{"formula": "ZrSiO4", "sg": "I41/amd", "case": "Al on Si's site next to N on O's site, charge +3, spin 1/2, about C1 symmetry, nucleus: Si with 4 O at 1.62 to 1.64 Å, 3.04 Å from the atom with the most spin", "xc": "r2SCAN on HSE06 geometries", "local spin population from Voronoi analysis [electrons]": 0.001}
{"formula": "diamond cubic Si", "sg": "Fd-3m", "case": "Ga on Si's site next to Te on Si's site, charge 0, spin 1/2, about C3v symmetry, nucleus: Si with 4 Si at 2.35 to 2.36 Å, 5.77 Å from the atom with the most spin, mean of 3 alike", "xc": "r2SCAN on HSE06 geometries", "remark": "the cell is far too small for this state; sensitive to the k-mesh", "local spin population from Voronoi analysis [electrons]": 0.004}
{"formula": "4H-SiC", "sg": "P63mc", "case": "interstitial Ir, 4H polytype, charge +2, spin 1/2, about Cs symmetry, nucleus: Si with 4 C at 1.85 to 1.94 Å, 2.68 Å from the atom with the most spin", "xc": "r2SCAN on HSE06 geometries", "remark": "this charge is never the stable one; sensitive to the k-mesh", "local spin population from Voronoi analysis [electrons]": 0.007}
{"formula": "diamond-cubic Ge", "case": "S–vacancy pair (V_Ge–S_Ge), at the measured lattice, charge -1, spin 1/2, about Cs symmetry, nucleus: Ge with 4 Ge at 2.45 to 2.46 Å, 4.28 Å from the atom with the most spin, mean of 2 alike", "xc": "PBEsol on HSE06 geometries", "remark": "probably depends on the cell's size; sensitive to the k-mesh", "local spin population from Voronoi analysis [electrons]": 0.020}
{"formula": "rutile SnO2", "case": "Pd incorporated on the Sn sublattice (Pd_Sn), charge +1, spin 1/2, about C2v symmetry, nucleus: Sn with 6 O at 2.06 to 2.09 Å, 4.87 Å from the atom with the most spin, mean of 4 alike", "xc": "HSE06", "local spin population from Voronoi analysis [electrons]": 0.000}
{"formula": "sinoite (Si2N2O)", "case": "P incorporated on the Si sublattice neighboring F incorporated on the O sublattice (P_Si–F_O), charge +1, spin 1/2, about C1 symmetry, nucleus: P with 3 N at 1.64 to 1.65 Å, part of the defect and with the most spin", "xc": "r2SCAN on HSE06 geometries", "local spin population from Voronoi analysis [electrons]": 0.527}
{"formula": "wurtzite AlN", "sg": "#186", "case": "Cd incorporated on the Al sublattice (Cd_Al), charge 0, spin 1/2, about C3v symmetry, nucleus: Cd with 4 N at 2.12 to 2.26 Å, part of the defect, 2.26 Å from the atom with the most spin", "xc": "DD-PBE0 on HSE06 geometries", "local spin population from Voronoi analysis [electrons]": 0.053}
{"formula": "monoclinic ZrO2", "sg": "P21/c", "case": "Ni on Zr's site, charge +2, spin 1, about C1 symmetry, nucleus: Zr with 7 O at 2.03 to 2.38 Å, 2.38 Å from the atom with the most spin", "xc": "DD-PBE0 on HSE06 geometries", "remark": "a lower, rearranged state exists", "local spin population from Voronoi analysis [electrons]": -0.020}
{"formula": "cubic GaAs", "case": "Cr incorporated on the Ga sublattice (Cr_Ga), charge 0, spin 3/2, about C3v symmetry, nucleus: Ga with 4 As at 2.44 to 2.45 Å, 4.1 Å from the atom with the most spin, mean of 3 alike", "xc": "r2SCAN on HSE06 geometries", "local spin population from Voronoi analysis [electrons]": 0.021}
{"formula": "orthorhombic Hf1 O2", "sg": "#29", "case": "Ta incorporated on the Hf sublattice neighboring Al incorporated on the Hf sublattice (Ta_Hf–Al_Hf), charge -1, spin 1/2, about C1 symmetry, nucleus: Hf with 7 O at 2.02 to 2.28 Å, 3.42 Å from the atom with the most spin", "xc": "PBEsol on HSE06 geometries", "remark": "the electron may be partly the host's own", "local spin population from Voronoi analysis [electrons]": 0.015}
{"formula": "zircon-type HfSiO4", "case": "P incorporated on the Si sublattice neighboring La incorporated on the Hf sublattice (P_Si–La_Hf), charge -1, spin 1/2, about C1 symmetry, nucleus: La with 8 O at 2.31 to 2.49 Å, part of the defect, 3.84 Å from the atom with the most spin", "xc": "r2SCAN on HSE06 geometries", "remark": "this charge is never the stable one", "local spin population from Voronoi analysis [electrons]": 0.001}
{"formula": "HfZrO4", "sg": "Pc", "case": "Si on Hf's site next to Si on Hf's site, polar orthorhombic phase, Hf and Zr in alternate (001) planes, charge -1, spin 1/2, about C1 symmetry, nucleus: Hf with 7 O at 2.01 to 2.27 Å, 3.42 Å from the atom with the most spin", "xc": "HSE06", "remark": "this charge is never the stable one", "local spin population from Voronoi analysis [electrons]": 0.060, "p contribution to the site's PAW-sphere spin magnetisation [electrons]": 0.001, "d-projected spin magnetization within the atom's PAW sphere [electrons]": 0.048}